Calculated properties

cubic Ti₄C₃N [Pm3̄m] by PBEsol => net spin moment 0.00 Bohr magnetons per atom
trigonal NiPt₃Sn₄ (101̄3) surface [P3̄m1], no spin by PBEsol => vacuum work function 4.62 eV